Computed values

We ran GGA-PBEsol on ordered CaCuSi₀.₅Ge₀.₅ (space group P6̄m2, hexagonal) (constrained to the Ca₂Zn₂SiGe lattice) and found that its density of states within about 0.2 eV of the Fermi level is 0.782 states/eV per atom.
We ran r²SCAN-L on BaY2O2 (space group I4/mmm) and found that its density of states within about 0.2 eV of the Fermi level is 0.554 states/eV per atom.
When MoRu₃ (space group P6₃/mmc, hexagonal) (constrained to the MoCo₃ lattice) is calculated with r²SCAN+rVV10, the density of states within about 0.2 eV of the Fermi level is 0.718 states/eV per atom.
We ran rVV10 on MoSeTe (space group P3̄m1, trigonal) (constrained to the ZrSeTe lattice) and found that its density of states within about 0.2 eV of the Fermi level is 0.788 states/eV per atom, its spin polarisation near the Fermi level is 79.22 % and its largest spin moment on one atom is 1.823 μB.
When WCuIrRh (space group I4̄m2, tetragonal) is calculated with r²SCAN, the density of states within about 0.2 eV of the Fermi level is 0.401 states/eV per atom and the mean Fermi velocity is 6.124 10⁵ m/s.
We ran r²SCAN on ZrNbAl₄ (space group F4̄3m, cubic) and found that its density of states within about 0.2 eV of the Fermi level is 0.373 states/eV per atom, its Drude plasma energy (mean over directions) is 3.955 eV and its resistivity times mean free path, ρλ (mean over directions) is 17.80 10⁻¹⁶ Ω m².
We ran r²SCAN on ZrCuIn (space group P6₃mc, hexagonal) and found that its density of states within about 0.2 eV of the Fermi level is 0.266 states/eV per atom.
When Zr2SSeTe2 (space group P3m1) (-1% uniaxial strain along [11-20]) is calculated with r²SCAN+D3(BJ), the density of states within about 0.2 eV of the Fermi level is 0.144 states/eV per atom, the energy relative to the unstrained cell is 0.771 meV/atom and the uniaxial stress, positive in tension is -0.861 GPa.